Simulation summary

formula; symmetry; functional; result
Ni3Te2; P21/m; DFT (r2SCAN); "imaginary dielectric function ε_2 (interband only) at 3 eV 8.6; imaginary dielectric function ε_2 (interband only) at 5 eV 7.6"
Mg₃Ni₆Si₂; Im3̄m; DFT (r2SCAN); "imaginary dielectric function ε_2 (interband only) at 0.5 eV 30; imaginary dielectric function ε_2 (interband only) at 0.75 eV 45; imaginary dielectric function ε_2 (interband only) at 1 eV 43; imaginary dielectric function ε_2 (interband only) at 1.25 eV 35; imaginary dielectric function ε_2 (interband only) at 1.5 eV 26; imaginary dielectric function ε_2 (interband only) at 2 eV 18"
Sr5ZnIn4; P4/mmm; DFT (r2SCAN); "imaginary dielectric function ε_2 (interband only) at 0.5 eV 46; imaginary dielectric function ε_2 (interband only) at 0.75 eV 19; imaginary dielectric function ε_2 (interband only) at 1 eV 15; imaginary dielectric function ε_2 (interband only) at 1.25 eV 16; imaginary dielectric function ε_2 (interband only) at 1.5 eV 15; imaginary dielectric function ε_2 (interband only) at 2 eV 11"
CeSbN; P4/nmm; DFT (r2SCAN); "imaginary dielectric function ε_2 (interband only) at 0.5 eV 37; imaginary dielectric function ε_2 (interband only) at 0.75 eV 40; imaginary dielectric function ε_2 (interband only) at 1 eV 42; imaginary dielectric function ε_2 (interband only) at 1.25 eV 23; imaginary dielectric function ε_2 (interband only) at 1.5 eV 18; imaginary dielectric function ε_2 (interband only) at 2 eV 19"
Hf₄C₃As; P6₃/mmc; DFT (r2SCAN); "imaginary dielectric function ε_2 (interband only) at 0.5 eV 13; imaginary dielectric function ε_2 (interband only) at 0.75 eV 15; imaginary dielectric function ε_2 (interband only) at 1 eV 19; imaginary dielectric function ε_2 (interband only) at 1.25 eV 26; imaginary dielectric function ε_2 (interband only) at 1.5 eV 31; imaginary dielectric function ε_2 (interband only) at 2 eV 11"
Fe₆ZnGe; P6̄m2; DFT (r2SCAN); "imaginary dielectric function ε_2 (interband only) at 0.5 eV 75; imaginary dielectric function ε_2 (interband only) at 0.75 eV 48; imaginary dielectric function ε_2 (interband only) at 1 eV 34; imaginary dielectric function ε_2 (interband only) at 1.25 eV 27; imaginary dielectric function ε_2 (interband only) at 1.5 eV 27; imaginary dielectric function ε_2 (interband only) at 2 eV 22"
La₃Ag₂Ga₉; Immm; DFT (r2SCAN); "imaginary dielectric function ε_2 (interband only) at 0.5 eV 84; imaginary dielectric function ε_2 (interband only) at 0.75 eV 52; imaginary dielectric function ε_2 (interband only) at 1 eV 39; imaginary dielectric function ε_2 (interband only) at 1.25 eV 31; imaginary dielectric function ε_2 (interband only) at 1.5 eV 32; imaginary dielectric function ε_2 (interband only) at 2 eV 28"
BaAu₂Zn₆; P4/mmm; DFT (r2SCAN); "imaginary dielectric function ε_2 (interband only) at 3 eV 5.1; imaginary dielectric function ε_2 (interband only) at 5 eV 3.1"
MoNiB; Pnma; DFT (r2SCAN); "imaginary dielectric function ε_2 (interband only) at 0.5 eV 60; imaginary dielectric function ε_2 (interband only) at 0.75 eV 39; imaginary dielectric function ε_2 (interband only) at 1 eV 32; imaginary dielectric function ε_2 (interband only) at 1.25 eV 37; imaginary dielectric function ε_2 (interband only) at 1.5 eV 37; imaginary dielectric function ε_2 (interband only) at 2 eV 31"
Sc₄Ru₃Al; R3̄m; DFT (r2SCAN); "imaginary dielectric function ε_2 (interband only) at 0.5 eV 86; imaginary dielectric function ε_2 (interband only) at 0.75 eV 79; imaginary dielectric function ε_2 (interband only) at 1 eV 34; imaginary dielectric function ε_2 (interband only) at 1.25 eV 23; imaginary dielectric function ε_2 (interband only) at 1.5 eV 20; imaginary dielectric function ε_2 (interband only) at 2 eV 14"
Hf₄Au₂CN; P3̄m1; DFT (r2SCAN); "imaginary dielectric function ε_2 (interband only) at 3 eV 11; imaginary dielectric function ε_2 (interband only) at 5 eV 6.8"
Y₄PS₂; C2/m; DFT (r2SCAN); "imaginary dielectric function ε_2 (interband only) at 3 eV 6.2; imaginary dielectric function ε_2 (interband only) at 5 eV 5.8"
Sc₂PdCuIn₄; Amm2; DFT (r2SCAN); "imaginary dielectric function ε_2 (interband only) at 0.5 eV 26; imaginary dielectric function ε_2 (interband only) at 0.75 eV 41; imaginary dielectric function ε_2 (interband only) at 1 eV 35; imaginary dielectric function ε_2 (interband only) at 1.25 eV 33; imaginary dielectric function ε_2 (interband only) at 1.5 eV 29; imaginary dielectric function ε_2 (interband only) at 2 eV 20"
MnRh5Ga4; P4/mmm; DFT (r2SCAN); "imaginary dielectric function ε_2 (interband only) at 0.5 eV 27; imaginary dielectric function ε_2 (interband only) at 0.75 eV 26; imaginary dielectric function ε_2 (interband only) at 1 eV 27; imaginary dielectric function ε_2 (interband only) at 1.25 eV 24; imaginary dielectric function ε_2 (interband only) at 1.5 eV 21; imaginary dielectric function ε_2 (interband only) at 2 eV 20"
Pd12Zn3In; P4/mmm; DFT (r2SCAN); "imaginary dielectric function ε_2 (interband only) at 0.5 eV 86; imaginary dielectric function ε_2 (interband only) at 0.75 eV 56; imaginary dielectric function ε_2 (interband only) at 1 eV 27; imaginary dielectric function ε_2 (interband only) at 1.25 eV 18; imaginary dielectric function ε_2 (interband only) at 1.5 eV 18; imaginary dielectric function ε_2 (interband only) at 2 eV 20"
La₂IrPtIn₄; Amm2; DFT (r2SCAN); "imaginary dielectric function ε_2 (interband only) at 0.5 eV 57; imaginary dielectric function ε_2 (interband only) at 0.75 eV 29; imaginary dielectric function ε_2 (interband only) at 1 eV 21; imaginary dielectric function ε_2 (interband only) at 1.25 eV 22; imaginary dielectric function ε_2 (interband only) at 1.5 eV 21; imaginary dielectric function ε_2 (interband only) at 2 eV 22"